Task: estimate the B2GP-PLYP-D3(BJ)//ωB97X-D3(BJ) result for the gas-phase dissociative electron attachment e⁻ + CoCl(CO) → Co(CO) + Cl⁻ (remark: not checked against measurements).
Answer: Eth (thermochemical, 0 K) 1.40 eV

Task: estimate the r2SCAN result for Na on Zn's site next to a vacancy of O in wurtzite ZnO (space group P63mc) (charge -1, atom: Na with 3 O at 2.16 to 2.18 Å, part of the defect) (remark: the vacancy's electrons may be shared out unevenly).
Answer: ground-state partial charge on sodium from Bader analysis 0.83 e

Q: What does PBEsol give for the FCC Ir symmetric tilt GB (Σ = 51, GB plane (117), misorientation axis [1-10]) (remark: the same calculation in r2SCAN missed its lab check)?
A: The grain-boundary energy, γGB is 1.858 J/m^2.

Task: estimate the HSE06 ΔSCF result for a Si atom (bonded to 2 O at 1.64 to 1.66 Å and 2 Si at 2.42 to 2.45 Å; 0.7 Å from the defect's centre; at the interface) at a Si vacancy (charge -2; 0.6 Å into the Si from the interface) in a stack of Si(001)–Si4O5N2 interface (remark: atoms' shifts narrowly missed their lab check; one small model of the interface; atoms move off their sites; the frozen core made Si's shifts 12% too large in test molecules).
Answer: Si 2p core-level shift relative to the same atom in the defect-free structure 1.06 eV

Task: estimate the LDA result for the ferroelectric orthorhombic phase of ZrO2 with 12.5% Ge on cation sites, the dopants in a cluster of adjacent sites (stress-free, Zr28Ge4O64 cell, single domain, axis 1 the long one and 3 along the polarization as counted from fluorite) (remark: not checked against measurements).
Answer: elastic stiffness constant C44 82 GPa, elastic stiffness constant C55 54 GPa and elastic stiffness constant C66 106 GPa

Task: estimate the HSE06 ΔSCF on r²SCAN+rVV10 geometries result for an O atom (in OH; bonded to H, and to Si of the surface; one of 2 alike) of reacted H2O2 (split into 2 × OH (on Si)) on H/Si0.5Ge0.5(100)-(2×1) with two H per dimer, one on each atom (coverage 0.82 per nm²) (remark: one random arrangement of the alloy; other products may be lower).
Answer: O 1s binding energy (referenced to the vacuum level of the adsorbate-free surface, calibrated to one measured line) 536.61 eV

Task: estimate the HSE06 result for F on O's site in a stack of monoclinic HfO2(010) between W(110) electrodes (9.7 Å from the electrode's outer plane at interface 1, in the monoclinic HfO2, at a site bonded to 3 Hf, 9.4×10¹³ per cm²) (remark: one site in one model; not checked against measurements).
Answer: formation energy at the Fermi energy of the electrode, using F2 and O2 molecules as chemical potential references 0.29 eV

Task: estimate the LAK on r²SCAN geometries result for an O atom (bonded to 2 In and 1 Ga; 3.74 Å from the defect) at an O vacancy holding one H (charge +1; as H on metal; the missing O was bonded to 1 In and 3 Zn; nearest metals Zn at 1.9 Å, Zn at 2.3 Å, In at 2.6 Å, Zn at 2.9 Å and Ga at 3.2 Å) in amorphous InGaZnO4 (cooled at 270 K/ps) (remark: such values missed their lab check; a learned potential made the glass; includes a lasting rearrangement of the glass).
Answer: ¹⁷O quadrupole coupling constant (C_Q) 3.94 MHz